Computed values

Sr2CaPt6PdB2 (C2/m), Cu substituting for Pt, 1 in 18 by r2SCAN+D3(BJ)-ATM (remark: doubtful: it includes the strain energy of another functional's geometry) -> substitution energy 1.3 eV
zinc-blende boron monophosphide, Fe_B, 1 of 27 replaced by SevenNet-0 (machine-learned potential) -> substitution energy 1.4 eV
B8N3P4As (Pmm2, orthorhombic), Ge_B (site 1 of 6), 1 of 32 replaced by DFT (LDA) (remark: doubtful: it includes the strain energy of another functional's geometry) -> substitution energy 2.8 eV
ordered ScSe0.75S0.25 (Cmmm, orthorhombic), Cl_Se (site 2 of 2), 1 of 12 replaced by SG4 (remark: doubtful: it includes the strain energy of another functional's geometry) -> substitution energy 1.1 eV
Zr3CAs (Cmcm, orthorhombic), P_As, 1 of 6 replaced by DFT (LDA) (remark: doubtful: it includes the strain energy of another functional's geometry) -> substitution energy -0.4 eV
BaAu2SnS4 (C2221), In substituting for Sn, 1 in 4 by PET-MAD-S 1.6 (machine-learned potential) -> substitution energy -0.4 eV
ZrSnS4, Ga_Sn in a sheet, 1 of 6 replaced by DFT (PBEsol) -> substitution energy 0.6 eV
CuIn2PSe2 (I-4m2), Cd substituting for Cu, 1 in 5 by PET-OMAD-S+D3(BJ) (machine-learned potential) -> substitution energy -0.3 eV
Cu3Al (Pm-3n, cubic), Cd_Al, 1 of 8 replaced by DFT (r2SCAN) -> substitution energy 1.3 eV
ordered Sr0.75Ca0.25Ag (P4/mmm, tetragonal), Cd_Ag, 1 of 16 replaced by hybrid DFT (HSE06) -> substitution energy -0.1 eV
B2 PdAl, Pb_Al, 1 of 16 replaced by AM05 (remark: doubtful: it includes the strain energy of another functional's geometry) -> substitution energy 2.5 eV
Hg2Mo2O7 (P-1, triclinic), W_Mo (site 1 of 2), 1 of 8 replaced by SOGGA11 (remark: doubtful: it includes the strain energy of another functional's geometry) -> substitution energy -0.6 eV
Ru5Pt (P-62m, hexagonal), Ir_Ru (next to 3 Pt and 9 Ru), 1 of 30 replaced by DFT (PBEsol) -> substitution energy 0.0 eV
Ba3SeO6 (R-3), Sr substituting for Ba (6-fold site), 1 in 9 by DFT (PBEsol) -> substitution energy -0.6 eV
ordered Hg0.5Zn0.5Se (I-42d, tetragonal), Cu_Hg, 1 of 10 replaced by optB88-vdW (remark: doubtful: it includes the strain energy of another functional's geometry) -> substitution energy 0.4 eV
AuNiBi (F-43m, cubic), Al_Ni, 1 of 8 replaced by DFT (r2SCAN) (remark: doubtful) -> substitution energy -0.1 eV